| Crystal | Symmetry | Case | Functional | Remark | Result |
|---|---|---|---|---|---|
| polar orthorhombic HfO<sub>2</sub> (space group Pca2_1) with 3.12% of the cations replaced by Gd and 1.56% of the anions replaced by F | - | fully relaxed, one Hf<sub>31</sub>GdO<sub>63</sub>F SQS, uniform shift-across (SA) switching path through Pbcm, O passing through the cation planes | r2SCAN+rVV10 | 4f levels left out | average volume per cation in the transition-state structure 32.56 Å3; theoretical band gap E<sub>g</sub> (at the transition state) 4.86 eV |
| low quartz (silica) | - | complex of a Si-site vacancy and an interstitial H atom (V<sub>Si</sub>–H<sub>i</sub>), charge -1, C1 symmetry, local vibrational mode: the 3rd highest of 3, mainly a stretch of O-O, in a phonon gap | r2SCAN | its lab check passed, but had no case like this; may depend on the cell's size and k-points | harmonic ¹⁶O → ¹⁸O isotope shift for the defect O atom -21.2 cm⁻¹; harmonic ¹⁶O → ¹⁸O isotope shift for an O atom 1.49 Å from the defect O atom -23.0 cm⁻¹ |
| Pca2₁ HfO<sub>2</sub> with 6.25% La on cation sites, compensated by vacancies on 1.56% of O sites | - | zero stress, single Hf<sub>30</sub>La<sub>2</sub>O<sub>63</sub> SQS, single domain, axis 1 ∥ long axis, axis 3 ∥ P (fluorite reference) | HSE06 | not checked against measurements | second-order elastic constant C44 92 GPa; second-order elastic constant C55 76 GPa; second-order elastic constant C66 114 GPa |
| gaseous CH3CH2CH3 | - | - | PBE0-D3(BJ) | - | carbon-hydrogen bond length 1.09 Å; C-C distance 1.52 Å |
| clean molybdenum (110) surface | - | ordered monolayer of the carboxylic acid C5H10O2 (R-COOH → RCOO* + ½ H2, R = butyl), areal density 3.58 nm⁻², 1-molecule supercell | rev-vdW-DF2 | a carboxylate has bent over, and binds through its carbon too | no. of gauche bonds in tails 0 per cell; number of adsorbate–surface bonds averaged over the molecules 6 per molecule; average length of the bonds between the molecule's oxygen and surface molybdenum 2.17 Å; average length of the bonds between the molecule's carbon and surface molybdenum 2.40 Å |
| reaction 3 Rh(acac)(CO)2(g) + 4 SiH4(g) → Rh3Si4(s) + 3 CH3CCH(g) + 3 CH2CO(g) + 6 CO(g) + 13/2 H2(g) + 3 H2O(g) | - | acac: acetylacetonate | r2SCAN+rVV10//rev-vdW-DF2 | this method missed its lab check, putting depositions too far uphill | reaction energy (electronic) 8.40 eV; Gibbs free energy change at 200 °C for gaseous reactants and products each at 1 bar -2.45 eV; Gibbs free energy change at 300 °C for gaseous reactants and products each at 1 bar -4.50 eV; Gibbs free energy change at 400 °C for gaseous reactants and products each at 1 bar -6.55 eV |
| amorphous indium gallium zinc oxide with an atomic ratio of In:Ga:Zn = 3:2:1 | - | In atom (neighbours O at 2.08, 2.09, 2.12, 2.16 and 2.17 Å; nearest metal In at 3.28 Å; 4.8 Å from the defect) at an O vacancy (charge +1; the missing O was bonded to 3 In; nearest metals In at 2.1 Å, In at 2.4 Å, In at 3.2 Å, In at 3.3 Å and Ga at 3.5 Å) | LAK on r2SCAN geometries | a learned potential made the glass; it may ionize in a larger cell; this form is never the stable one in HSE06 | site-projected s spin magnetisation (PAW sphere) 0.009 electrons; p-electron spin moment of the atom within its PAW sphere 0.003 electrons; d contribution to the atomic spin moment inside the PAW sphere 0.001 electrons |
| Si dangling bond (backed by three C) with added H near the interface of nitrided SiO2 on the polar faces of 4H-SiC | - | 0.7 Å into the 4H-SiC from interface 1, the Si face, (0001), of 4H-SiC against nitrided SiO2 | HISS | one site in one model; a lower structure may be missing; the same calculation in HSE06 missed its lab check | energy gain on capture of a free H atom (positive if bound) without change of the charge state 0 3.93 eV; binding energy relative to an isolated H atom (positive if bound) with the Fermi level at the 4H-SiC valence band maximum 2.11 eV; E<sub>b</sub> vs. free H atom (E<sub>F</sub> = E<sub>v</sub> + E<sub>g</sub>/2 in 4H-SiC, > 0 if bound) 3.93 eV; H binding energy E<sub>b</sub> (free-atom reference, positive if bound, E<sub>F</sub> at the 4H-SiC CBM) 3.56 eV |
| reaction Sn(OH)<sub>2</sub>⁺(g) → Sn(OH)(g) + OH⁺(g) | - | - | ωB97M-V//ωB97X-D3(BJ) | not checked against measurements | dissociation energy at 0 K 7.59 eV |
| m-ZrO<sub>2</sub>(-111) fluorinated to 18.0 F per nm² | - | ligand transfer F* + GaCl3 → Cl* + GaFCl2, which hands Cl to a top Zr atom (originally bonded to 5 F and 3 O), simulation cell with a 1.33 nm² cross-section parallel to the surface | transition-state theory on HSE06-D3(BJ)//r2SCAN+rVV10 | r2SCAN+rVV10 missed its lab check on barriers; a higher saddle may lie on the way; a lower path may exist; other bonds change too; the barrier may be largely the molecule's release from another site; the products lie above the transition state; the starting site has a lower form; the surface is metastable, as it has a lower form | base-10 logarithm of the forward rate per unoccupied site in s⁻¹, from the gas at 1 Torr, 250 °C 3.3; base-10 logarithm of the forward rate per unoccupied site in s⁻¹, from the gas at 1 Torr, 350 °C 2.9; log10 of the surface reaction rate constant in s⁻¹ at 150 °C, from the adsorbed state 3.3; log10 of the surface reaction rate constant in s⁻¹ at 250 °C, from the adsorbed state 5.0; log10 of the surface reaction rate constant in s⁻¹ at 350 °C, from the adsorbed state 6.2 |
| MgO | Fm-3m | Ti on Mg's site, in its lowest form at each charge | HSE06 | the supercell may bias an open shell's anisotropy; not checked against measurements | minimum eigenvalue of the elastic dipole tensor P(q = +1), electron chemical potential at the VBM (positive for a defect that expands the host) 0.9 eV; P<sub>2</sub> (principal elastic dipole components ordered P<sub>1</sub> ≤ P<sub>2</sub> ≤ P<sub>3</sub>, positive = expansive), q = +1, E<sub>F</sub> = E<sub>VBM</sub> 2.8 eV; highest principal component of the elastic dipole tensor, P<sub>max</sub> (charge state +1, Fermi level at the valence band maximum, positive for expansion of the host) 2.8 eV |
| Ce-doped tetragonal Hf<sub>0.5</sub>Zr<sub>0.5</sub>O<sub>2</sub> (P42/nmc) with 12.5% of the cation sites substituted | - | epitaxially strained to the (111) plane of the polar phase at 0% biaxial strain, in its own lowest-energy orientation, single Hf<sub>14</sub>Zr<sub>14</sub>Ce<sub>4</sub>O<sub>64</sub> SQS | LDA | not checked against measurements | shortest pseudocubic lattice parameter 5.062 Å; intermediate pseudocubic lattice parameter 5.073 Å; longest pseudocubic lattice parameter 5.150 Å |
| a-In-Zn-O (cation ratio In:Zn = 1:1) | - | Zn atom (bonded to 5 O at 1.95 to 2.20 Å), defect-free, melt-quenched sample 2 | LAK on r2SCAN geometries | such values missed their lab check; a learned potential made the glass | ⁶⁷Zn quadrupolar coupling constant C_Q 12.2 MHz |
| neutral Co atom interacting with a neutral Au atom in vacuum | - | for the lowest-energy unrestricted determinant found | scalar-relativistic Hartree-Fock | unlike r2SCAN's | N<sub>α</sub> − N<sub>β</sub> at R = 0.6 Å 2; N<sub>α</sub> − N<sub>β</sub> at R = 0.7 Å 2; N<sub>α</sub> − N<sub>β</sub> at R = 0.8 Å 2; N<sub>α</sub> − N<sub>β</sub> at R = 0.9 Å 2; N<sub>α</sub> − N<sub>β</sub> at R = 1 Å 4; N<sub>α</sub> − N<sub>β</sub> at R = 1.1 Å 4 |
| the Lu adatom on Lu-terminated CrB-type LuSi(010) | - | ideal cut, lowest-energy termination | r2SCAN | not checked against measurements; uses lower magnetic states in which it wasn't relaxed; this ideal face wouldn't be stable in equilibrium | Vineyard prefactor for hopping across [001] 6.6 THz; imaginary frequency of the transition state across [001] (absolute value) 0.4 THz |
| CsCl-type HfRu | - | geometry optimized at the r²SCAN level | PBEsol | - | average Fermi velocity 8.10 ×10⁵ m/s |